First-principles data

cubic NaCl (100) on top of tetragonal Ga2AsP (001) [zincblende (100)] was studied in r²SCAN+rVV10, where its work of separation equals 0.456 J/m², its shortest distance across equals 2.91 Å and its interface dipole equals -1.19 eV.

cubic Ir (100) on top of hexagonal AlN (10-10), coincidence cell 2 was studied in r²SCAN+rVV10 (remark: this method failed a lab check: work of separation), where its work of separation equals 3.26 J/m².

P42/mnm GeO2(100) on R3c LiTaO3(11-20) was studied in r²SCAN+rVV10, where its work of separation equals 2.63 J/m², its shortest distance across equals 1.80 Å and its interface dipole equals 1.34 eV.

Within r²SCAN+rVV10, P21/m HfS3(001) on P-4m2 AlInP2(100) [zincblende (110)] is found to have a work of separation of 0.369 J/m², a shortest distance across of 2.09 Å and an interface dipole of -0.0899 eV.

Within r²SCAN+rVV10, trigonal MgCl2 (0001) on top of tetragonal AuI (001) is found to have a work of separation of 0.171 J/m², a shortest distance across of 3.74 Å and an interface dipole of 0.00794 eV.

Within r²SCAN+rVV10, monoclinic TiO (20-1) on top of cubic MgO (100) (remark: this method failed a lab check: work of separation) is found to have a work of separation of 2.38 J/m².

Within r²SCAN+rVV10, cubic HfO2 (110) on top of cubic AlAs (110) is found to have a work of separation of 1.25 J/m², a shortest distance across of 1.72 Å and an interface dipole of -1.66 eV.

cubic NdS (100) on top of tetragonal Ti5Si4 (001) was studied in r²SCAN+rVV10, where its work of separation equals 1.61 J/m², its shortest distance across equals 2.33 Å and its contact potential equals -1.29 eV.